Relaxed structures from a DFT study of CHOH adsorbed on Mo(321) precovered with 10.8 F per nm²

They can include metastable forms and reference structures, such as a clean host or a free molecule. Learned potentials proposed many of the starting structures, and made any amorphous part.

A slab (CF12H2Mo66O), relaxed in rev-vdW-DF2 with the first 30 atoms held:
82
Lattice="9.9571 0 0 -1.9914 11.1768 0 0 0 22.5" pbc="T T F"
Mo 0 0 6
Mo 7.966 1.863 6
Mo 5.974 3.726 6
Mo 3.983 5.588 6
Mo 1.991 7.451 6
Mo 0 9.314 6
Mo 2.987 0.532 6.841
Mo 0.996 2.395 6.841
Mo 8.961 4.258 6.841
Mo 6.97 6.121 6.841
Mo 4.978 7.983 6.841
Mo 2.987 9.846 6.841
Mo 5.974 1.065 7.683
Mo 3.983 2.927 7.683
Mo 1.991 4.79 7.683
Mo 0 6.653 7.683
Mo 7.966 8.516 7.683
Mo 5.974 10.379 7.683
Mo 8.961 1.597 8.525
Mo 6.97 3.46 8.525
Mo 4.978 5.322 8.525
Mo 2.987 7.185 8.525
Mo 0.996 9.048 8.525
Mo -0.996 10.911 8.525
Mo 3.983 0.266 9.366
Mo 1.991 2.129 9.366
Mo 0 3.992 9.366
Mo 7.966 5.854 9.366
Mo 5.974 7.717 9.366
Mo 3.983 9.58 9.366
Mo 6.988 0.797 10.202
Mo 4.991 2.658 10.185
Mo 2.995 4.526 10.191
Mo 1.012 6.391 10.212
Mo -0.984 8.252 10.201
Mo 6.981 10.116 10.211
Mo 4.024 6.919 11.05
Mo 2.028 8.784 11.041
Mo 0.051 10.64 11.037
Mo 0.042 1.346 11.07
Mo 8.019 3.192 11.057
Mo 6.002 5.075 11.06
Mo 2.998 1.85 11.93
Mo 1.009 3.705 11.938
Mo 8.956 5.584 11.894
Mo 6.969 7.439 11.911
Mo 4.97 9.3 11.943
Mo 2.996 11.168 11.946
Mo 8.008 0.505 12.714
Mo 5.956 2.416 12.664
Mo 3.978 4.302 12.69
Mo 1.953 6.158 12.703
Mo -0.005 8.028 12.739
Mo 7.954 9.851 12.72
Mo 1.093 1.051 13.518
Mo 7.049 4.861 13.534
Mo 2.995 8.513 13.522
Mo 0.982 10.386 13.547
Mo 8.829 2.946 13.598
Mo 4.848 6.587 13.627
Mo 4.289 1.903 14.343
Mo 1.984 3.569 14.336
Mo 0.066 5.441 14.312
Mo 8.126 7.328 14.315
Mo 6.101 9.12 14.32
Mo 4.134 11.136 14.43
F 7.859 1.179 14.771
C 3.736 4.7 14.81
F 0.38 2.245 15.115
F 2.473 9.847 15.107
F 7.772 3.769 15.221
F 6.202 5.89 15.193
F 3.873 7.589 15.22
F -0.05 11.157 15.175
H 3.406 5.499 15.491
O 4.46 3.692 15.632
H 5.346 4.007 15.929
F 1.133 4.63 15.9
F -0.717 6.517 15.874
F 7.316 8.437 15.851
F 5.211 10.11 15.894
F 5.324 1.122 15.959

A slab (CF12H2Mo66O), relaxed in rev-vdW-DF2 with the first 30 atoms held:
82
Lattice="9.9571 0 0 -1.9914 11.1768 0 0 0 22.5" pbc="T T F"
Mo 0 0 6
Mo 7.966 1.863 6
Mo 5.974 3.726 6
Mo 3.983 5.588 6
Mo 1.991 7.451 6
Mo 0 9.314 6
Mo 2.987 0.532 6.841
Mo 0.996 2.395 6.841
Mo 8.961 4.258 6.841
Mo 6.97 6.121 6.841
Mo 4.978 7.983 6.841
Mo 2.987 9.846 6.841
Mo 5.974 1.065 7.683
Mo 3.983 2.927 7.683
Mo 1.991 4.79 7.683
Mo 0 6.653 7.683
Mo 7.966 8.516 7.683
Mo 5.974 10.379 7.683
Mo 8.961 1.597 8.525
Mo 6.97 3.46 8.525
Mo 4.978 5.322 8.525
Mo 2.987 7.185 8.525
Mo 0.996 9.048 8.525
Mo -0.996 10.911 8.525
Mo 3.983 0.266 9.366
Mo 1.991 2.129 9.366
Mo 0 3.992 9.366
Mo 7.966 5.854 9.366
Mo 5.974 7.717 9.366
Mo 3.983 9.58 9.366
Mo 6.989 0.82 10.213
Mo 4.998 2.674 10.192
Mo 3.019 4.544 10.208
Mo 1.018 6.393 10.211
Mo -0.98 8.264 10.214
Mo 6.991 10.123 10.217
Mo 0.046 1.311 11.088
Mo 8.004 3.174 11.082
Mo 6.011 5.038 11.089
Mo 4.034 6.906 11.088
Mo 2.041 8.762 11.084
Mo 0.045 10.62 11.086
Mo -0.989 5.603 11.849
Mo 4.995 0.009 11.872
Mo 3.016 1.878 11.864
Mo 1.004 3.733 11.853
Mo 6.986 7.452 11.872
Mo 4.993 9.35 11.859
Mo 3.96 4.159 12.735
Mo 1.958 6.013 12.745
Mo -0.027 7.866 12.733
Mo 7.935 9.728 12.747
Mo 7.964 0.43 12.757
Mo 5.986 2.315 12.762
Mo 1.031 1.138 13.505
Mo 9.009 3.039 13.486
Mo 5.011 6.782 13.535
Mo 2.997 8.563 13.51
Mo 0.974 10.439 13.482
Mo 6.991 4.787 13.551
Mo 4 1.611 14.324
Mo 0.022 5.291 14.32
Mo 2.02 3.405 14.366
Mo 7.955 7.166 14.354
Mo 5.928 8.994 14.386
Mo 3.966 10.835 14.367
F 9.085 1.267 14.677
F 5.087 5.056 14.691
F 3.087 6.818 14.672
F 1.11 8.691 14.651
F -0.911 10.557 14.669
C 5.861 2.398 14.985
F 8.198 3.851 15.291
H 5.755 3.273 15.64
O 6.622 1.396 15.673
F 4.389 0.095 15.771
H 7.554 1.666 15.822
F -0.742 6.501 15.832
F 3.149 2.701 15.915
F 1.198 4.548 15.869
F 7.201 8.327 15.883
F 5.014 9.909 15.961

A slab (CF12H2Mo66O), relaxed in rev-vdW-DF2 with the first 30 atoms held:
82
Lattice="9.9571 0 0 -1.9914 11.1768 0 0 0 22.5" pbc="T T F"
Mo 0 0 6
Mo 7.966 1.863 6
Mo 5.974 3.726 6
Mo 3.983 5.588 6
Mo 1.991 7.451 6
Mo 0 9.314 6
Mo 2.987 0.532 6.841
Mo 0.996 2.395 6.841
Mo 8.961 4.258 6.841
Mo 6.97 6.121 6.841
Mo 4.978 7.983 6.841
Mo 2.987 9.846 6.841
Mo 5.974 1.065 7.683
Mo 3.983 2.927 7.683
Mo 1.991 4.79 7.683
Mo 0 6.653 7.683
Mo 7.966 8.516 7.683
Mo 5.974 10.379 7.683
Mo 8.961 1.597 8.525
Mo 6.97 3.46 8.525
Mo 4.978 5.322 8.525
Mo 2.987 7.185 8.525
Mo 0.996 9.048 8.525
Mo -0.996 10.911 8.525
Mo 3.983 0.266 9.366
Mo 1.991 2.129 9.366
Mo 0 3.992 9.366
Mo 7.966 5.854 9.366
Mo 5.974 7.717 9.366
Mo 3.983 9.58 9.366
Mo 6.987 0.804 10.22
Mo 4.998 2.676 10.216
Mo 3.012 4.538 10.184
Mo 1.018 6.41 10.195
Mo -0.978 8.257 10.211
Mo 6.985 10.12 10.218
Mo 0.045 1.313 11.084
Mo 8.012 3.174 11.082
Mo 6.006 5.054 11.099
Mo 4.016 6.907 11.082
Mo 2.029 8.788 11.067
Mo 0.057 10.631 11.09
Mo 5 0.017 11.879
Mo 3.011 1.884 11.854
Mo 1.025 3.735 11.856
Mo -0.996 5.6 11.851
Mo 6.957 7.46 11.882
Mo 4.993 9.303 11.892
Mo 7.938 0.42 12.743
Mo 1.952 6.057 12.674
Mo -0.011 7.9 12.746
Mo 7.941 9.754 12.742
Mo 5.967 2.308 12.762
Mo 3.975 4.222 12.754
Mo 0.977 1.135 13.471
Mo 9.002 3.004 13.499
Mo 7.059 4.902 13.484
Mo 3.038 8.56 13.57
Mo 1.058 10.489 13.552
Mo 4.833 6.564 13.664
Mo 2.025 3.505 14.31
Mo 8.045 7.188 14.296
Mo 5.981 9.069 14.32
Mo 3.955 1.547 14.383
Mo 0.052 5.303 14.352
Mo 3.961 10.918 14.391
F 7.129 3.11 14.626
F 9.078 1.262 14.678
F 1.144 8.733 14.697
F -0.862 10.575 14.653
C 3.918 4.647 14.866
F 6.3 5.932 15.216
F 3.762 7.524 15.273
H 3.413 5.356 15.541
O 4.8 3.792 15.581
F 7.282 8.425 15.785
F 5.156 0.825 15.944
F 2.692 2.236 15.897
F 1.174 4.584 15.91
F -0.775 6.404 15.875
F 5.217 10.218 15.868
H 4.638 3.85 16.544

A slab (CF12H2Mo66O), relaxed in rev-vdW-DF2 with the first 30 atoms held:
82
Lattice="9.9571 0 0 -1.9914 11.1768 0 0 0 22.5" pbc="T T F"
Mo 0 0 6
Mo 7.966 1.863 6
Mo 5.974 3.726 6
Mo 3.983 5.588 6
Mo 1.991 7.451 6
Mo 0 9.314 6
Mo 2.987 0.532 6.841
Mo 0.996 2.395 6.841
Mo 8.961 4.258 6.841
Mo 6.97 6.121 6.841
Mo 4.978 7.983 6.841
Mo 2.987 9.846 6.841
Mo 5.974 1.065 7.683
Mo 3.983 2.927 7.683
Mo 1.991 4.79 7.683
Mo 0 6.653 7.683
Mo 7.966 8.516 7.683
Mo 5.974 10.379 7.683
Mo 8.961 1.597 8.525
Mo 6.97 3.46 8.525
Mo 4.978 5.322 8.525
Mo 2.987 7.185 8.525
Mo 0.996 9.048 8.525
Mo -0.996 10.911 8.525
Mo 3.983 0.266 9.366
Mo 1.991 2.129 9.366
Mo 0 3.992 9.366
Mo 7.966 5.854 9.366
Mo 5.974 7.717 9.366
Mo 3.983 9.58 9.366
Mo 6.99 0.798 10.203
Mo 4.997 2.669 10.181
Mo 2.998 4.528 10.187
Mo 1.015 6.394 10.205
Mo -0.984 8.256 10.206
Mo 6.977 10.123 10.217
Mo 0.054 10.645 11.043
Mo 0.043 1.347 11.079
Mo 8.028 3.187 11.062
Mo 6.002 5.073 11.058
Mo 4.014 6.926 11.07
Mo 2.028 8.793 11.059
Mo 2.999 1.852 11.911
Mo 1.014 3.719 11.935
Mo 8.958 5.588 11.893
Mo 6.962 7.436 11.905
Mo 4.985 9.296 11.902
Mo 2.997 11.171 11.903
Mo 5.963 2.396 12.667
Mo 3.991 4.289 12.693
Mo 1.948 6.147 12.702
Mo -0.038 8.009 12.704
Mo 7.946 9.854 12.708
Mo 7.999 0.499 12.754
Mo 1.112 1.072 13.504
Mo 7.06 4.848 13.526
Mo 8.835 2.943 13.624
Mo 4.857 6.596 13.617
Mo 2.985 8.554 13.6
Mo 1.05 10.419 13.582
Mo 4.255 1.814 14.332
Mo 2.023 3.573 14.336
Mo 0.085 5.457 14.315
Mo 8.122 7.331 14.304
Mo 6.054 9.1 14.294
Mo 4.058 11.008 14.322
F 8.124 1.284 14.75
C 3.789 4.662 14.819
F 0.467 2.284 15.124
F 1.672 9.132 15.131
F -0.149 11.132 15.145
F 7.79 3.807 15.237
F 6.232 5.906 15.176
F 3.925 7.592 15.244
H 3.5 5.462 15.52
O 4.507 3.619 15.61
F 7.306 8.464 15.82
F 5.176 10.137 15.836
F 5.305 0.971 15.898
H 5.394 3.909 15.928
F 1.175 4.665 15.888
F -0.702 6.547 15.863

A slab (F12Mo66), relaxed in rev-vdW-DF2 with the first 30 atoms held:
78
Lattice="9.9571 0 0 -1.9914 11.1768 0 0 0 22.5" pbc="T T F"
Mo 0 0 6
Mo 7.966 1.863 6
Mo 5.974 3.726 6
Mo 3.983 5.588 6
Mo 1.991 7.451 6
Mo 0 9.314 6
Mo 2.987 0.532 6.841
Mo 0.996 2.395 6.841
Mo 8.961 4.258 6.841
Mo 6.97 6.121 6.841
Mo 4.978 7.983 6.841
Mo 2.987 9.846 6.841
Mo 5.974 1.065 7.683
Mo 3.983 2.927 7.683
Mo 1.991 4.79 7.683
Mo 0 6.653 7.683
Mo 7.966 8.516 7.683
Mo 5.974 10.379 7.683
Mo 8.961 1.597 8.525
Mo 6.97 3.46 8.525
Mo 4.978 5.322 8.525
Mo 2.987 7.185 8.525
Mo 0.996 9.048 8.525
Mo -0.996 10.911 8.525
Mo 3.983 0.266 9.366
Mo 1.991 2.129 9.366
Mo 0 3.992 9.366
Mo 7.966 5.854 9.366
Mo 5.974 7.717 9.366
Mo 3.983 9.58 9.366
Mo 6.994 0.814 10.212
Mo 5.003 2.677 10.212
Mo 3.011 4.54 10.212
Mo 1.02 6.402 10.212
Mo -0.972 8.265 10.212
Mo 6.994 10.128 10.212
Mo 0.047 1.305 11.094
Mo 8.013 3.168 11.095
Mo 6.021 5.031 11.095
Mo 4.03 6.894 11.095
Mo 2.039 8.756 11.095
Mo 0.047 10.619 11.094
Mo 4.995 0.016 11.849
Mo 3.004 1.879 11.849
Mo 1.012 3.742 11.848
Mo -0.979 5.605 11.848
Mo 6.987 7.468 11.849
Mo 4.995 9.331 11.849
Mo 7.935 0.402 12.743
Mo 5.943 2.265 12.743
Mo 3.951 4.127 12.743
Mo 1.961 5.99 12.743
Mo -0.03 7.853 12.743
Mo 7.935 9.716 12.743
Mo 1.022 1.167 13.523
Mo 8.988 3.031 13.524
Mo 6.997 4.894 13.524
Mo 5.006 6.757 13.524
Mo 3.014 8.62 13.524
Mo 1.022 10.482 13.523
Mo 3.98 1.518 14.373
Mo 1.989 3.381 14.373
Mo -0.002 5.244 14.373
Mo 7.963 7.107 14.373
Mo 5.972 8.97 14.373
Mo 3.98 10.832 14.373
F 9.044 1.25 14.652
F 7.054 3.113 14.652
F 5.063 4.977 14.653
F 3.071 6.839 14.653
F 1.08 8.701 14.652
F -0.913 10.563 14.652
F 5.182 0.807 15.902
F 3.188 2.669 15.902
F 1.198 4.533 15.902
F -0.792 6.397 15.902
F 7.173 8.258 15.902
F 5.182 10.122 15.902
